Crystal & Symmetry & Functional & E$_f$ [eV per atom] \\
\hline
rhombohedral Li$_2$Sc$_3$AsS$_4$ & R$\bar{3}$m, rhombohedral & r²SCAN & -1.90 \\